Ta₄Nb₄Mo (I4/mmm, No. 139) | DFT (r2SCAN) | density 12.43 g/cm³ | energy above competing phases 6 meV/atom | cohesive energy 7.03 eV/atom | states at Fermi level 1.13 per eV per atom
Mn2GaB2 (Cmmm) | DFT (r2SCAN) | bulk modulus 137 GPa